First-principles data

According to RPBE on r²SCAN+rVV10 geometries, a shorted capacitor of polar (Pca21) Hf0.5Zr0.5O2 (111) between Ru(0001) electrodes (6 cation planes thick, ordered alloy, hcp Ru strained to fit the film, abrupt single-domain model, polarization counted from cubic fluorite, with 1 O added for each outermost cation at its top interface, polarized away from the top interface) (remark: not checked against measurements) has a change in conduction band offset at the top electrode relative to the stoichiometric interface of 0.72 eV. At the transition-state theory on HSE06-D3(BJ)//r²SCAN+rVV10 level, the reaction [C4H9O3P]H* + MoCl5 → [C4H9O3P]MoCl4* + HCl at a full inhibitor layer of butylphosphonic acid (bound by BuPO3H2 + OH* → PC4H10O3* + H2O; 0.7 per nm²) on methylated amorphous SiO2 (a model of SiOCH), with 2.8 Si-CH3 and 1.4 OH per nm² (1.45 nm² cell, gas at 10 Pa) (remark: not checked against measurements; a chelated product may be lower; one patch of a glass that a learned potential made; the slab may have a lower form; with estimated vibrations) shows a log10 of the backward rate constant (s⁻¹) at 400 °C of 11.0, an Arrhenius activation energy for product desorption into the gas phase at 400 °C of 0.47 eV and a log10 of the first-order rate constant for desorption of the gaseous product in s⁻¹ at 400 °C of 10.2. At the CCSD(T)//PBE0-D3(BJ) level, the gas-phase reaction ZnH(NMe2) → ZnH2 + MeN=CH2 (remark: not checked against measurements) shows a Δ‡H at 298 K (one step) of 168.6 kJ mol⁻¹. At the r2SCAN meta-GGA level, a Zn atom (bonded to 4 O; to 5 O without the defect; 3.55 Å from the defect) at an O vacancy (charge +2; the missing O was bonded to 1 In, 1 Ga and 1 Zn; nearest metals In at 1.7 Å, Zn at 2.1 Å, Zn at 3.0 Å, Ga at 3.1 Å and Ga at 3.4 Å) in non-crystalline InGaZnO4 (remark: such values missed their lab check; a learned potential made the glass; includes a lasting rearrangement of the glass) shows a C_Q(⁶⁷Zn) of -24.4 MHz and an EFG tensor asymmetry of 0.07. At the r2SCAN meta-GGA level, interstitial H in amorphous Ga-Zn oxide (Ga:Zn = 1:2) (charge -1, as a hydroxyl whose O is bonded to Ga at 1.96 Å, Zn at 2.07 Å, with the next O 2.21 Å from H) (remark: a learned potential made the glass; this method's wavenumbers just missed their lab check) shows a harmonic wavenumber of the O–H stretching mode of 3677 cm-1, a bond length d(O-H) of 0.970 angstrom and a H Bader charge of 0.60 e. At the r²SCAN + a Boltzmann size-effect model level, Al5Mo [R-3c] ((10-10) top surface, current in that plane and perpendicular to [-12-10], single crystal with fully diffuse surfaces) (remark: not checked against measurements; its bulk resistivity comes from a calculation that missed its lab check) shows a ρ_film (5 nm, 295 K) of 41.2 micro-ohm cm, a ρ_film (10 nm, 295 K) of 30.4 micro-ohm cm and a ρ_film (20 nm, 295 K) of 24.6 micro-ohm cm. At the scalar-relativistic r²SCAN level, an isolated neutral Ni–Xe atom pair (lowest electronic state found, classical scattering, repulsive part of the potential, vs. center-of-mass energy) (remark: not checked against measurements) shows a momentum-transport cross section for collisions at 100 eV of 4.30 Å², a momentum-transport cross section for collisions at 300 eV of 2.78 Å², a momentum-transport cross section for collisions at 1000 eV of 1.56 Å² and a momentum-transport cross section for collisions at 3000 eV of 0.824 Å². At the B2GP-PLYP-D3(BJ)//ωB97X-D3(BJ) level, gaseous AlH3(thf) (name: trihydrido(tetrahydrofuran)aluminium) (remark: not checked against measurements; the ion is at best metastable) shows an anion VDE (anion is a weakly bound complex of fragments) of 1.19 eV. At the RPBE//rev-vdW-DF2 level, Ta(NH)Br3(ads) → TaBr3(ads) + NH(ads) on ε-TaN(10-11) (N termination) (remark: this method puts whole depositions too far uphill) shows a reaction energy for separately adsorbed reactants and products of -0.19 eV. According to GGA-PBEsol, a single adatom of Ru on Mo(110) with one quarter of its top-layer sites taken by Sn (remark: not checked against measurements; the added element's arrangement is assumed) has a lowest hopping diffusion barrier of 1.281 eV and an exchange-mechanism migration barrier of the adatom at the surface of 0.817 eV. According to rev-vdW-DF2, SiHF2 adsorbed on Si-terminated tetragonal WSi2(112) has a shortest bond between an Si atom of the adsorbate and an Si atom of the surface of 2.35 angstrom, an intramolecular F–Si bond length of the adsorbed species of 1.61 angstrom and an intramolecular Si–H bond length of the adsorbed species of 1.49 angstrom. At the r2SCAN meta-GGA level, substitutional ruthenium on the aluminum site in trigonal Ni2Al3 [#164] (Al site, Wyckoff position 2d) (remark: not checked against measurements) shows a formation energy relative to the most stable Ru site in the extreme Ni-rich limit, where a native defect has zero formation energy of 2.53 eV, a formation energy relative to the most stable Ru site in the extreme Al-rich limit, where a native defect has zero formation energy of 3.30 eV and an E_f − E_f,min for Ru sites at mid-range chemical potentials of 2.86 eV. According to HSE06+rVV10 on r²SCAN+rVV10 geometries, a single K atom on free-standing graphene with an N-doped divacancy (4 rim C atoms replaced by N) (remark: not checked against measurements) has a through-sheet diffusion barrier from where the atom lands of 4.38 eV. According to RPBE, the oxygen interstitial in cubic cobalt (Co) [#225] (FM order, global-minimum site, CN(O–Co) = 6) has a shortest oxygen-cobalt distance of 1.94 angstrom and a separation of the oxygen atom from the closest ideal O-neighboring cobalt lattice site of 1.78 angstrom. According to r²SCAN+rVV10, the reaction [CHO2]* + MoCl5 → Cl* + [CHO2]MoCl4 at a full inhibitor layer of HCOOH (bound by HCOOH + NH2* → CHO2* + NH3; 4.3 per nm²), less one molecule per cell, on amorphous Si3N4 with 4.3 NH2 and 4.3 NH per nm² (1.16 nm² cell) (remark: an unconfirmed saddle; one patch of a glass that a learned potential made; the slab has a lower form) has a TS bond length of the reacting Mo–O pair of 3.39 angstrom, a TS bond length of the reacting Cl–Si pair of 2.34 angstrom, a TS bond length of the reacting Mo–Cl pair of 2.58 angstrom and a TS bond length of the reacting O–Si pair of 2.16 angstrom. According to r2SCAN meta-GGA, monoclinic Ni3ZnB2 [#12] (relaxed using the r2SCAN functional, b the shortest axis and a the longest) has a vF (Fermi-surface average) of 4.35 ×10⁵ m/s.